With DFT-r2SCAN, we obtain for ZrTaO3F3 (Pnma, No. 62) a bulk modulus B of 109 GPa.